Simulation summary

Within r²SCAN, the 9 non-hydroxyl O atoms (those within 4 Å of the defect) at interstitial H (charge -1; as a hydroxyl; nearest metals In at 2.3 Å, Zn at 2.4 Å, In at 2.5 Å, In at 2.7 Å and In at 2.9 Å) in amorphous In-Ga-Zn oxide (In:Ga:Zn = 10:1:1) (remark: not checked against measurements; a learned potential made the glass; it may ionize in a larger cell; metals trap two of the electrons, and in HSE06 such forms are almost never as stable as charge +1; includes a lasting rearrangement of the glass; without the cell's charged background, about 0.2 eV higher per unit of positive charge) is found to have a site-averaged initial-state O 1s CLBE shift relative to the same sites without the defect of -0.06 eV.
Within r²SCAN, the 12 O atoms (those within 4 Å of the defect) at an O vacancy (charge +2; the missing O was bonded to 3 Ga; nearest metals Ga at 2.0 Å, Ga at 2.2 Å, Ga at 2.6 Å, Ga at 3.1 Å and Ga at 3.4 Å) in glassy Ga₂O₃ (remark: not checked against measurements; a learned potential made the glass; without the cell's charged background, about 0.2 eV higher per unit of positive charge) is found to have a site-averaged initial-state O 1s CLBE shift relative to the same sites without the defect of 0.36 eV.
Within r²SCAN, the 12 non-hydroxyl O atoms (those within 4 Å of the defect) at interstitial H (charge +1; as a hydroxyl; nearest metals In at 2.6 Å, Zn at 2.7 Å, In at 2.8 Å, Zn at 2.9 Å and In at 3.0 Å) in amorphous In-Ga-Zn-O (In:Ga:Zn = 1:2:1) (remark: not checked against measurements; a learned potential made the glass; without the cell's charged background, about 0.2 eV higher per unit of positive charge) is found to have a site-averaged initial-state O 1s CLBE shift relative to the same sites without the defect of 0.09 eV.
The 17 O atoms (those within 4 Å of the defect) at an O vacancy holding two H (charge 0; as two H on metals; the missing O was bonded to 4 Zn; nearest metals Zn at 1.8 Å, Zn at 2.1 Å, Zn at 2.4 Å, Zn at 2.8 Å and Ga at 3.4 Å) in amorphous In-Ga-Zn-O (In:Ga:Zn = 1:3:6) was studied in r²SCAN (remark: not checked against measurements; a learned potential made the glass), where its site-averaged initial-state O 1s CLBE shift relative to the same sites without the defect equals 0.08 eV.
The 14 O atoms (those within 4 Å of the defect) at an O vacancy (charge 0; the missing O was bonded to 1 In and 2 Ga; nearest metals Ga at 1.7 Å, Ga at 2.0 Å, In at 2.4 Å, In at 2.9 Å and Ga at 3.7 Å) in In-Ga-O in the amorphous phase (In:Ga at. ratio 2:1) was studied in r²SCAN (remark: not checked against measurements; a learned potential made the glass; it may ionize in a larger cell), where its site-averaged initial-state O 1s CLBE shift relative to the same sites without the defect equals 0.09 eV.
The 17 O atoms (those within 4 Å of the defect) at an O vacancy with one H 2.9 Å away (charge -1; as H on metal; the missing O was bonded to 4 Zn; the metals nearest to the vacant site are Zn at 1.5 Å, Zn at 1.6 Å, Zn at 1.8 Å, Zn at 2.3 Å and Zn at 3.2 Å) in amorphous In-Zn oxide (In:Zn = 1:2) was studied in r²SCAN (remark: not checked against measurements; a learned potential made the glass; it may ionize in a larger cell; metals trap two of the electrons, and in HSE06 such forms are almost never as stable as charge +1; without the cell's charged background, about 0.2 eV higher per unit of positive charge), where its site-averaged initial-state O 1s CLBE shift relative to the same sites without the defect equals -0.10 eV.
Within r²SCAN, the 16 non-hydroxyl O atoms (those within 4 Å of the defect) at two interstitial H from a split H2 (charge 0; as one H on metal and a hydroxyl; the metals nearest to either H are In at 1.9 Å, In at 2.4 Å, Ga at 2.4 Å, In at 2.5 Å and In at 2.9 Å) in In-Ga-O in the amorphous phase (In:Ga at. ratio 3:1) (remark: not checked against measurements; a learned potential made the glass) is found to have a site-averaged initial-state O 1s CLBE shift relative to the same sites without the defect of 0.02 eV.
The 14 O atoms (those within 4 Å of the defect) at an O vacancy with one H 2.2 Å away (charge -1; as H on metal; the missing O was bonded to 2 In and 1 Ga; the metals nearest to the vacant site are In at 1.4 Å, In at 1.9 Å, Ga at 2.9 Å, Zn at 3.0 Å and Ga at 3.1 Å) in a-InGaZnO₄ (low density, 5.53 g/cc) was studied in r²SCAN (remark: not checked against measurements; a learned potential made the glass; it may ionize in a larger cell; metals trap two of the electrons, and in HSE06 such forms are almost never as stable as charge +1; without the cell's charged background, about 0.2 eV higher per unit of positive charge), where its site-averaged initial-state O 1s CLBE shift relative to the same sites without the defect equals -0.22 eV.
Within r²SCAN, the 13 O atoms (those within 4 Å of the defect) at interstitial H (charge -1; as H on metal; nearest metals Zn at 1.7 Å, Zn at 1.7 Å, Ga at 3.1 Å, Ga at 3.2 Å and Ga at 3.4 Å) in Ga-Zn-O in the amorphous phase (Ga:Zn at. ratio 1:1) (remark: not checked against measurements; a learned potential made the glass; usually not the lowest form at this charge; without the cell's charged background, about 0.2 eV higher per unit of positive charge) is found to have a site-averaged initial-state O 1s CLBE shift relative to the same sites without the defect of -0.21 eV.
The 13 O atoms (those within 4 Å of the defect) at an O vacancy holding one H (charge +1; as H on metal; the missing O was bonded to 1 Ga and 2 Zn; nearest metals Ga at 1.9 Å, Zn at 1.9 Å, Zn at 2.5 Å, Ga at 3.3 Å and Zn at 3.4 Å) in amorphous In-Ga-Zn-O (In:Ga:Zn = 1:1:2) was studied in r²SCAN (remark: not checked against measurements; a learned potential made the glass; without the cell's charged background, about 0.2 eV higher per unit of positive charge), where its site-averaged initial-state O 1s CLBE shift relative to the same sites without the defect equals 0.24 eV.
Within r²SCAN, the 14 O atoms (those within 4 Å of the defect) at interstitial H (charge -1; as H on metal; nearest metals In at 1.8 Å, In at 2.2 Å, In at 2.5 Å, Ga at 3.0 Å and Ga at 3.2 Å) in amorphous In-Ga oxide (In:Ga = 1:1) (remark: not checked against measurements; a learned potential made the glass; usually not the lowest form at this charge; without the cell's charged background, about 0.2 eV higher per unit of positive charge) is found to have a site-averaged initial-state O 1s CLBE shift relative to the same sites without the defect of -0.15 eV.
The 19 O atoms (those within 4 Å of the defect) at an O vacancy with one H 3.6 Å away (charge -1; as H on metal; the missing O was bonded to 1 Ga and 3 Zn; the metals nearest to the vacant site are Zn at 1.2 Å, Ga at 1.6 Å, Zn at 2.4 Å, Ga at 3.0 Å and Ga at 3.5 Å) in amorphous In-Ga-Zn-O (In:Ga:Zn = 1:3:2) was studied in r²SCAN (remark: not checked against measurements; a learned potential made the glass; metals trap two of the electrons, and in HSE06 such forms are almost never as stable as charge +1; without the cell's charged background, about 0.2 eV higher per unit of positive charge), where its site-averaged initial-state O 1s CLBE shift relative to the same sites without the defect equals -0.04 eV.
The 20 O atoms (those within 4 Å of the defect) at an O vacancy with one H 3.8 Å away (charge -1; as H on metal; the missing O was bonded to 1 In, 1 Ga and 2 Zn; the metals nearest to the vacant site are Zn at 1.6 Å, In at 1.6 Å, Zn at 2.1 Å, Zn at 2.4 Å and Ga at 2.9 Å) in amorphous In-Ga-Zn-O (In:Ga:Zn = 1:1:4) was studied in r²SCAN (remark: not checked against measurements; a learned potential made the glass; it may ionize in a larger cell; metals trap two of the electrons, and in HSE06 such forms are almost never as stable as charge +1; without the cell's charged background, about 0.2 eV higher per unit of positive charge), where its site-averaged initial-state O 1s CLBE shift relative to the same sites without the defect equals -0.03 eV.
Within r²SCAN, the 12 O atoms (those within 4 Å of the defect) at an O vacancy holding one H (charge +1; as H on metal; the missing O was bonded to 3 In; nearest metals In at 1.9 Å, In at 2.0 Å, In at 2.1 Å, Zn at 3.5 Å and In at 3.5 Å) in In-Zn-O in the amorphous phase (In:Zn at. ratio 5:1) (remark: not checked against measurements; a learned potential made the glass; without the cell's charged background, about 0.2 eV higher per unit of positive charge) is found to have a site-averaged initial-state O 1s CLBE shift relative to the same sites without the defect of -0.12 eV.
Within PBEsol on HSE06 geometries, the model's 4 O atoms bonded to two Hf and one Ga in the amorphous HfO2 in a stack of a-HfO₂-coated a-InGaZnO₄ (remark: atoms' shifts narrowly missed their lab check; one small model of the interface) is found to have a mean initial-state O 1s binding energy shift relative to the average in the amorphous HfO₂ interior of 0.37 eV, a lowest initial-state shift ΔEB of the O 1s level relative to its mean in the interior of the amorphous HfO₂ of 0.10 eV and a maximum initial-state O 1s binding energy minus the corresponding average inside the amorphous HfO₂ of 0.80 eV.
The 10 non-hydroxyl O atoms (those within 4 Å of the defect) at interstitial H (charge +1; as a hydroxyl; nearest metals Zn at 2.4 Å, Zn at 2.5 Å, Zn at 2.5 Å, Zn at 2.6 Å and Zn at 2.6 Å) in amorphous Ga-Zn oxide (Ga:Zn = 1:5) was studied in r²SCAN (remark: not checked against measurements; a learned potential made the glass; without the cell's charged background, about 0.2 eV higher per unit of positive charge), where its site-averaged initial-state O 1s CLBE shift relative to the same sites without the defect equals 0.05 eV.